Task: estimate the GGA-PBEsol result for In3Ga5P2As6 [P1].
Answer: theoretical ε(lowest unoccupied) − ε(highest occupied) 0.026 eV

Task: estimate the GGA-PBEsol result for In3Ga2N5 [Cm].
Answer: theoretical ε(lowest unoccupied) − ε(highest occupied) 0.000 eV

Q: What does DFT-LDA give for In7P4As3 [Cm, no. 8]?
A: The theoretical ε(lowest unoccupied) − ε(highest occupied) is 0.032 eV.

Q: What does HSE06 hybrid DFT give for Re substituting for In in CuAu-ordered CuInS2 [P-4m2] (1 in 8)?
A: The theoretical ε(lowest unoccupied) − ε(highest occupied) is 0.735 eV.

Task: estimate the DFT-LDA result for a neutral aluminum-site vacancy (V_Al) in Ga2Al2AsSb3 [Pmm2, no. 25] (cell size N_atoms = 32).
Answer: theoretical ε(lowest unoccupied) − ε(highest occupied) 0.000 eV

Task: estimate the SOGGA11 result for silicon at the arsenic position (Si_As) (site 3 of 4) in In7AlP4As4 [Pm, no. 6] (Si doping level: 25%).
Answer: theoretical ε(lowest unoccupied) − ε(highest occupied) 0.000 eV

Q: What does HSE06 hybrid DFT give for vanadium at the titanium position (site 1 of 2) in La2Ti2SiO9 [C2/m, no. 12] (sublattice concentration 1/4)?
A: The theoretical ε(lowest unoccupied) − ε(highest occupied) is 2.782 eV and the maximum site-projected spin moment is 0.941 Bohr magnetons.

Q: What does HSE06 hybrid DFT give for a neutral arsenic-site vacancy (V_As) (next to 3 Au and 6 Ca) in CaAuAs [P31m, no. 157] (cell size N_atoms = 27)?
A: The theoretical ε(lowest unoccupied) − ε(highest occupied) is 0.000 eV.